Calculated properties

- cubic Ga4PBi3 in P-43m: rSCAN electronic DOS in a window of about ±0.4 eV centered on the Fermi energy 0.087 states/eV per atom
- Cs2UO2Cl4 in C2/m, neutral U vacancy, 36-atom cell: r2SCAN50 calculated largest gap near EF 3.232 eV, calculated energy gap between occupied and unoccupied states 3.155 eV